First-principles data

At the transition-state theory on r2SCAN+rVV10 level, the reaction N-H* + Hf(MeCp)2Me(OMe) → N-Hf(MeCp)2(OMe)* + CH4 (Hf(MeCp)2Me(OMe) = methoxo(methyl)bis(methylcyclopentadienyl)hafnium) at a full inhibitor layer of acetylacetone (enol) (bound by Hacac + NH2* → C5H7O2* + NH3; 3.4 per nm²), less one molecule per cell, on a-Si₃N₄ with an areal density of 4.3 per nm² for NH₂ and 4.3 per nm² for NH (1.16 nm² periodic slab, gas held at 10 Pa) (remark: not checked against measurements; an unconfirmed saddle; its edge-sharing tetrahedra may be unusually reactive; one patch of a glass that a learned potential made; the slab has a lower form; with estimated vibrations) shows an Arrhenius activation energy E_a with the adsorbed state as initial state, T = 250 °C of 2.21 eV, a log₁₀ of the Arrhenius prefactor for the surface reaction starting from the adsorbed state, in s⁻¹, at 250 °C of 10.2, a log10(k/s⁻¹) from the adsorbed state at 250 °C of -11.1, a log10(k_rev/s⁻¹) at 250 °C of 2.1 and a log10 of the reactive sticking probability at 250 °C of -22.1.

At the transition-state theory on rev-vdW-DF2//r2SCAN+rVV10 level, the reaction C3H9Si* + H2 → C3H10Si + H* at a full inhibitor layer of (dimethylamino)trimethylsilane (bound by SiMe3(NMe2) + H* → SiC3H9* + C2H7N; 2.8 per nm²) on amorphous SiO2 with 4.1 OH per nm² (1.45 nm² cell, gas at 10 Pa) (remark: r2SCAN+rVV10 missed its lab check on layers' densities and losses; one patch of a glass that a learned potential made; the slab has a lower form) shows an Arrhenius activation energy E_a with the adsorbed state as initial state, T = 250 °C of 2.38 eV, a log10(k/s⁻¹) from the adsorbed state at 250 °C of -13.8, a log10(k_rev/s⁻¹) at 250 °C of -2.8 and a log10 of the reactive sticking probability at 250 °C of -25.6.

According to transition-state theory on rev-vdW-DF2//r2SCAN+rVV10, the reaction Hf(NMe2)4 → C8H23HfN4* + H* (by C-H scission; Hf(NMe2)4 = tetrakis(dimethylamido)hafnium) at a full inhibitor layer of isopropanol (bound by iPrOH → C3H7O* + ½ H2; 4.0 per nm²) on clean W(110) (1.48 nm² periodic slab, gas held at 10 Pa) (remark: not checked against measurements; with estimated vibrations) has an Arrhenius activation energy E_a with the adsorbed state as initial state, T = 250 °C of 1.39 eV, a log10(k/s⁻¹) from the adsorbed state at 250 °C of -4.9 and a log10 of the reactive sticking probability at 250 °C of -19.3.

According to transition-state theory on optB88-vdW//r2SCAN+rVV10, the reaction Ru(dmpd)2 → C14H21Ru* + H* (by C-H scission; Ru(dmpd)2 = bis(2,4-dimethylpentadienyl)ruthenium) at a full inhibitor layer of butanethiol (bound by BuSH → C4H9S* + ½ H2; 5.7 per nm²) on bare Ru(0001) (1.57 nm² cell, gas at 10 Pa) (remark: not checked against measurements; a surface atom is drawn up, over an unknown barrier; from a constrained structure, not a true saddle; with estimated vibrations) has an Arrhenius activation energy E_a with the adsorbed state as initial state, T = 250 °C of 5.81 eV, a log10(k/s⁻¹) from the adsorbed state at 250 °C of -43.6 and a log10 of the reactive sticking probability at 250 °C of -56.7.